Simulation summary

With r2SCAN+rVV10, we obtain for the reaction In-O + H2O → In-OH + H-O of one molecule with one In-O bond in non-crystalline InGaZnO₄ (at one 2.19 Å bond picked as typical, with the attacked In bonded to 6 O, and the leaving O to 4 In at angles of 108°, 112° and 139° to the bond, before the molecule comes) (remark: a learned potential made the glass) a Bader charge of the attacked In of 1.96 e and a Bader charge of the leaving O of -1.28 e.